Compound  Case  Method  Remark  Result
fcc Cu(110) with 3.7 × 10¹⁴ O atoms/cm², randomly deposited and annealed  mean value from 2 model surfaces, 108 Å² per periodic surface cell  PBEsol + Boltzmann transport  the same calculation in r2SCAN missed its lab check  diffuseness 1 - p of electron scattering (share of drift momentum lost, 0 if specular) 0.625; added resistivity times thickness per surface of a thick film (averaged over current directions) 8.19 μΩ cm nm; added resistivity times thickness per surface of a thick film (current along [1-10]) 7.86 μΩ cm nm; added resistivity times thickness per surface of a thick film (current along [001]) 8.52 μΩ cm nm
S adatom on fcc Ir(100), one per surface cell  surface cell area 118 Å²  PBEsol + SOC + Boltzmann transport  the same calculation in r2SCAN missed its lab check  diffuseness 1 - p of electron scattering (share of drift momentum lost, 0 if specular) 0.479; added resistivity times thickness per surface of a thick film 3.68 μΩ cm nm; diffuse-scattering cross-section per defect 24.8 Å²; rise in resistivity times thickness over the clean surface's, scaled to one defect per nm² 1.91 μΩ cm nm
C-adsorbed PtSi(010) surface in the MnP structure, 1 C atom per cell  surface cell area 134 Å²  r²SCAN + Boltzmann transport  this method missed its lab check on pure metals  diffuseness 1 - p of electron scattering (share of drift momentum lost, 0 if specular) 0.751; added resistivity times thickness per surface of a thick film (averaged over current directions) 21.87 μΩ cm nm; added resistivity times thickness per surface of a thick film (current along [100]) 23.36 μΩ cm nm; added resistivity times thickness per surface of a thick film (current along [001]) 20.35 μΩ cm nm; diffuse-scattering cross-section per defect 59.4 Å²; rise in resistivity times thickness over the clean surface's, scaled to one defect per nm² 17.30 μΩ cm nm
fcc Rh(111) surface covered by a thin Ru layer quenched from the melt  32×10¹⁸ atoms/m² layer, arithmetic mean of 2 samples, lateral supercell area 100 Å²  PBEsol + Boltzmann transport  the same calculation in r2SCAN missed its lab check; a learned potential made the layer; so thin a layer can crystallize, which makes the result depend on the cell  diffuseness 1 - p of electron scattering (share of drift momentum lost, 0 if specular) 0.574; added resistivity times thickness per surface of a thick film 3.00 μΩ cm nm
hcp Ru(10-10) with one adsorbed Ru atom per cell  cut with its top layer 0.78 Å above the next, 92 Å² surface cell  PBEsol + Boltzmann transport  the same calculation in r2SCAN missed its lab check  diffuseness 1 - p of electron scattering (share of drift momentum lost, 0 if specular) 0.664; added resistivity times thickness per surface of a thick film (averaged over current directions) 4.50 μΩ cm nm; added resistivity times thickness per surface of a thick film (current along [1-210]) 5.61 μΩ cm nm; added resistivity times thickness per surface of a thick film (current along [0001]) 3.39 μΩ cm nm; diffuse-scattering cross-section per defect 20.3 Å²; rise in resistivity times thickness over the clean surface's, scaled to one defect per nm² 1.38 μΩ cm nm
Mo/Si-terminated A15 Mo3Si(100) under a thin melt-quenched TiN layer  44×10¹⁸ atoms/m² layer, arithmetic mean of 2 samples, lateral supercell area 95 Å²  r²SCAN + Boltzmann transport  this method missed its lab check on pure metals; a learned potential made the layer; so thin a layer can crystallize, which makes the result depend on the cell  diffuseness 1 - p of electron scattering (share of drift momentum lost, 0 if specular) 0.751; added resistivity times thickness per surface of a thick film (averaged over current directions) 14.99 μΩ cm nm; added resistivity times thickness per surface of a thick film (current along the less resistive of two perpendicular surface axes) 14.39 μΩ cm nm; added resistivity times thickness per surface of a thick film (current along the more resistive of two perpendicular surface axes) 15.60 μΩ cm nm
aluminum-terminated (110) face of theta-phase CuAl2 after adsorption of one tantalum atom per cell  cut with its top layer 1.35 Å above the next (Al) layer, termination variant 1, 163 Å² surface cell  PBEsol + Boltzmann transport  the same calculation in r2SCAN missed its lab check on pure metals  diffuseness 1 - p of electron scattering (share of drift momentum lost, 0 if specular) 0.591; added resistivity times thickness per surface of a thick film (averaged over current directions) 7.38 μΩ cm nm; added resistivity times thickness per surface of a thick film (current along [001]) 6.47 μΩ cm nm; added resistivity times thickness per surface of a thick film (current along [1-10]) 8.31 μΩ cm nm; diffuse-scattering cross-section per defect 35.1 Å²; rise in resistivity times thickness over the clean surface's, scaled to one defect per nm² 4.38 μΩ cm nm
Si-terminated fluorite CoSi2(111) with one adsorbed F atom per cell  cut with its top layer 0.77 Å above the next (Co) layer, 147 Å² surface cell  r²SCAN + Boltzmann transport  this method missed its lab check on pure metals  diffuseness 1 - p of electron scattering (share of drift momentum lost, 0 if specular) 0.428; added resistivity times thickness per surface of a thick film 8.09 μΩ cm nm; diffuse-scattering cross-section per defect 16.9 Å²; rise in resistivity times thickness over the clean surface's, scaled to one defect per nm² 3.18 μΩ cm nm
D022 Al3Hf(112) under a thin melt-quenched TiN layer  45×10¹⁸ atoms/m² layer, arithmetic mean of 2 samples, lateral supercell area 116 Å²  LAK + Boltzmann transport  the same calculation in r2SCAN missed its lab check on pure metals; a learned potential made the layer; so thin a layer can crystallize, which makes the result depend on the cell  diffuseness 1 - p of electron scattering (share of drift momentum lost, 0 if specular) 0.907; added resistivity times thickness per surface of a thick film (averaged over current directions) 23.99 μΩ cm nm; added resistivity times thickness per surface of a thick film (current along [11-1]) 28.62 μΩ cm nm; added resistivity times thickness per surface of a thick film (current along [1-10]) 19.36 μΩ cm nm
bcc Mo(211) with one adsorbed Si atom per cell  146 Å² surface cell  LAK + Boltzmann transport  the same calculation in r2SCAN missed its lab check  diffuseness 1 - p of electron scattering (share of drift momentum lost, 0 if specular) 0.580; added resistivity times thickness per surface of a thick film (averaged over current directions) 6.87 μΩ cm nm; added resistivity times thickness per surface of a thick film (current along [1-1-1]) 6.21 μΩ cm nm; added resistivity times thickness per surface of a thick film (current along [01-1]) 7.54 μΩ cm nm; diffuse-scattering cross-section per defect 31.4 Å²; rise in resistivity times thickness over the clean surface's, scaled to one defect per nm² 3.72 μΩ cm nm
MnP-type RhSi(010) under a thin melt-quenched TiN layer  layer of 44 atoms per nm², mean of 2 samples, 142 Å² surface cell  PBEsol + Boltzmann transport  the same calculation in r2SCAN missed its lab check on pure metals; a learned potential made the layer; so thin a layer can crystallize, which makes the result depend on the cell  diffuseness 1 - p of electron scattering (share of drift momentum lost, 0 if specular) 0.855; added resistivity times thickness per surface of a thick film (averaged over current directions) 163.78 μΩ cm nm; added resistivity times thickness per surface of a thick film (current along [100]) 288.69 μΩ cm nm; added resistivity times thickness per surface of a thick film (current along [001]) 38.99 μΩ cm nm
Al-adsorbed NiSi(010) surface in the MnP structure, 1 Al atom per cell  surface cell area 114 Å²  PBEsol + Boltzmann transport  the same calculation in r2SCAN missed its lab check on pure metals  diffuseness 1 - p of electron scattering (share of drift momentum lost, 0 if specular) 0.731; added resistivity times thickness per surface of a thick film (averaged over current directions) 15.90 μΩ cm nm; added resistivity times thickness per surface of a thick film (current along [100]) 12.41 μΩ cm nm; added resistivity times thickness per surface of a thick film (current along [001]) 19.39 μΩ cm nm; diffuse-scattering cross-section per defect 38.5 Å²; rise in resistivity times thickness over the clean surface's, scaled to one defect per nm² 8.36 μΩ cm nm
ideal flat Al-terminated NiAl(111) surface in the CsCl-type phase, free of adsorbates  smallest surface unit cell  r²SCAN + Boltzmann transport  this method missed its lab check on pure metals  diffuseness 1 - p of electron scattering (share of drift momentum lost, 0 if specular) 0.781; added resistivity times thickness per surface of a thick film 12.32 μΩ cm nm; diffuseness 1 - p of electron scattering (share of drift momentum lost, 0 if specular) (before relaxation) 0.785; added resistivity times thickness per surface of a thick film (if it were fully diffuse) 15.79 μΩ cm nm
C54 TiSi2(001) under a thin melt-quenched Ru layer  layer of 30 atoms per nm², mean of 2 samples, 157 Å² surface cell, with a the shortest axis and c the longest  PBEsol + Boltzmann transport  the same calculation in r2SCAN missed its lab check on pure metals; a learned potential made the layer; the bare face reconstructs in this cell; so thin a layer can crystallize, which makes the result depend on the cell  diffuseness 1 - p of electron scattering (share of drift momentum lost, 0 if specular) 0.626; added resistivity times thickness per surface of a thick film (averaged over current directions) 10.32 μΩ cm nm; added resistivity times thickness per surface of a thick film (current along [100]) 10.88 μΩ cm nm; added resistivity times thickness per surface of a thick film (current along [010]) 9.76 μΩ cm nm
H adatom on fcc Rh(100), one per surface cell  surface cell area 116 Å²  r²SCAN + Boltzmann transport  this method missed its lab check  diffuseness 1 - p of electron scattering (share of drift momentum lost, 0 if specular) 0.448; added resistivity times thickness per surface of a thick film 2.99 μΩ cm nm; diffuse-scattering cross-section per defect 4.5 Å²; rise in resistivity times thickness over the clean surface's, scaled to one defect per nm² 0.30 μΩ cm nm
Al-terminated D022 Al3Ta(001) with a flat, clean surface  smallest surface unit cell  r²SCAN + Boltzmann transport  this method missed its lab check on pure metals  diffuseness 1 - p of electron scattering (share of drift momentum lost, 0 if specular) 0.024; added resistivity times thickness per surface of a thick film 2.34 μΩ cm nm; diffuseness 1 - p of electron scattering (share of drift momentum lost, 0 if specular) (before relaxation) 0.023; added resistivity times thickness per surface of a thick film (if it were fully diffuse) 99.00 μΩ cm nm
fcc Cu(111) surface covered by a thin Ti layer quenched from the melt  26×10¹⁸ atoms/m² layer, arithmetic mean of 2 samples, lateral supercell area 89 Å²  r²SCAN + Boltzmann transport  this method missed its lab check; a learned potential made the layer; so thin a layer can crystallize, which makes the result depend on the cell; a lower electronic state was found but not used  diffuseness 1 - p of electron scattering (share of drift momentum lost, 0 if specular) 0.751; added resistivity times thickness per surface of a thick film 8.75 μΩ cm nm
CsCl-type RuSi(110) with random on-lattice roughness from 0.5 ML of self-adatoms  mean value from 2 model surfaces, 96 Å² per periodic surface cell  r²SCAN + Boltzmann transport  this method missed its lab check on pure metals; a wider cell would probably scatter more  diffuseness 1 - p of electron scattering (share of drift momentum lost, 0 if specular) 0.569; added resistivity times thickness per surface of a thick film (averaged over current directions) 18.67 μΩ cm nm; added resistivity times thickness per surface of a thick film (current along [001]) 16.68 μΩ cm nm; added resistivity times thickness per surface of a thick film (current along [1-10]) 20.72 μΩ cm nm
thin melt-quenched SiC film on fcc Ir(111)  45×10¹⁸ atoms/m² layer, arithmetic mean of 2 samples, lateral supercell area 102 Å²  PBEsol + Boltzmann transport  the same calculation in r2SCAN missed its lab check; a learned potential made the layer  diffuseness 1 - p of electron scattering (share of drift momentum lost, 0 if specular) 0.759; added resistivity times thickness per surface of a thick film 4.46 μΩ cm nm
Co/Si-terminated B20 CoSi(100) with a flat, clean surface  cut with its top layer 1.32 Å above the next (Co/Si) layer, primitive surface cell  r²SCAN + Boltzmann transport  this method missed its lab check on pure metals; leaves out conduction by topological surface states  diffuseness 1 - p of electron scattering (share of drift momentum lost, 0 if specular) 0.162; added resistivity times thickness per surface of a thick film (averaged over current directions) 33.14 μΩ cm nm; added resistivity times thickness per surface of a thick film (current along the less resistive of two perpendicular surface axes) 32.54 μΩ cm nm; added resistivity times thickness per surface of a thick film (current along the more resistive of two perpendicular surface axes) 33.75 μΩ cm nm; diffuseness 1 - p of electron scattering (share of drift momentum lost, 0 if specular) (before relaxation) 0.168; added resistivity times thickness per surface of a thick film (if it were fully diffuse) 204.40 μΩ cm nm
Ta/W(100) (bcc) with one Ta adatom per cell  surface cell area 161 Å²  r²SCAN + Boltzmann transport  this method missed its lab check; the bare face reconstructs in this cell  diffuseness 1 - p of electron scattering (share of drift momentum lost, 0 if specular) 0.659; added resistivity times thickness per surface of a thick film 12.82 μΩ cm nm; diffuse-scattering cross-section per defect 37.3 Å²; rise in resistivity times thickness over the clean surface's, scaled to one defect per nm² 7.26 μΩ cm nm
fluorite AuAl2(110) with 16.3 O atoms per nm², deposited at random and annealed  mean value from 2 model surfaces, 153 Å² per periodic surface cell  LAK + Boltzmann transport  the same calculation in r2SCAN missed its lab check on pure metals; the bare face reconstructs in this cell  diffuseness 1 - p of electron scattering (share of drift momentum lost, 0 if specular) 0.903; added resistivity times thickness per surface of a thick film (averaged over current directions) 16.04 μΩ cm nm; added resistivity times thickness per surface of a thick film (current along [1-10]) 16.18 μΩ cm nm; added resistivity times thickness per surface of a thick film (current along [001]) 15.90 μΩ cm nm
Al-terminated L12 Al3Sc(100) with one adsorbed O atom per cell  surface cell area 134 Å²  PBEsol + Boltzmann transport  the same calculation in r2SCAN missed its lab check on pure metals  diffuseness 1 - p of electron scattering (share of drift momentum lost, 0 if specular) 0.291; added resistivity times thickness per surface of a thick film 7.75 μΩ cm nm; diffuse-scattering cross-section per defect 36.4 Å²; rise in resistivity times thickness over the clean surface's, scaled to one defect per nm² 9.69 μΩ cm nm
bcc Mo(110) under a thin melt-quenched Ta layer  28×10¹⁸ atoms/m² layer, arithmetic mean of 2 samples, lateral supercell area 112 Å²  r²SCAN + Boltzmann transport  this method missed its lab check; a learned potential made the layer; so thin a layer can crystallize, which makes the result depend on the cell; the samples are probably one ordered structure  diffuseness 1 - p of electron scattering (share of drift momentum lost, 0 if specular) 0.089; added resistivity times thickness per surface of a thick film (averaged over current directions) 0.93 μΩ cm nm; added resistivity times thickness per surface of a thick film (current along [001]) 1.08 μΩ cm nm; added resistivity times thickness per surface of a thick film (current along [1-10]) 0.79 μΩ cm nm